DFT results

Within r2SCAN+rVV10, the reaction Si-H* + SiMe3(NMe2) → Si-NMe2* + SiHMe3 (SiMe3(NMe2) = (dimethylamino)trimethylsilane) on β-Si3N4(0001) with 6.0 Si-H and 6.0 NH per nm² (1.50 nm² cell) is found to have a length of the new Si-N bond in the product of 1.72 Å.